First-principles data

[r²SCAN] InAlO2 (space group #166), interstitial vanadium atom: volume change on inserting one V atom = 31.9 Å^3, change in total magnetic moment of the cell on adding one V atom = 1.1 μB